Simulation summary

| Crystal | Space group | Functional | Hole effective mass at 20 degrees from the direction perpendicular to the ab plane [m0] | b-axis hole effective mass [m0] | Valence-band hole effective mass at an angle of 20° to a [m0] |
|---|---|---|---|---|---|
| NaGaWO<sub>5</sub> | No. 15 | r²SCAN | 2.7 | 4.9 | 6.0 |